DFT results

Q: What does r2SCAN meta-GGA give for near-interfacial V_O defect with one S atom added, a-SiO2 on a-InGaZnO4, model #2 (distance from interface 1 into the amorphous InGaZnO4: 1.2 Å) (remark: one site in one model; the defect moves or rebonds away from this site; a nearby site is lower; a lower structure may be missing; includes a wider rearrangement of the stack; not checked against measurements)?
A: The S binding energy with E_F at midgap of a-InGaZnO4 (free-atom reference, positive = bound) is 3.59 eV and the binding energy of S relative to a free S atom (positive if bound), Fermi level at the CBM of amorphous InGaZnO4 is 5.10 eV.

Q: What does HSE06 hybrid DFT give for O vacancy with added S near the amorphous Al2O3/amorphous InGaZnO4 interface (distance from interface 1 into the amorphous InGaZnO4: 2.4 Å) (remark: one site in one model; not checked against measurements)?
A: The E_b(S) at constant q = +1 (vs. free S atom, E_b > 0 means bound) is 3.23 eV and the E_b(S) at constant q = 0 (vs. free S atom, E_b > 0 means bound) is 4.79 eV.

Task: estimate the HISS result for O vacancy with added S near the amorphous Al2O3/amorphous InGa3Zn2O8 interface (distance from interface 1 into the amorphous Al2O3: 0.7 Å) (remark: one site in one model; a lower structure may be missing; includes a wider rearrangement of the stack; an unsure charge correction; its depth differs with its charge; not checked against measurements).
Answer: E_b(S) at constant q = +2 (vs. free S atom, E_b > 0 means bound) 3.05 eV and S binding energy with E_F at midgap of a-InGa3Zn2O8 (free-atom reference, positive = bound) 3.05 eV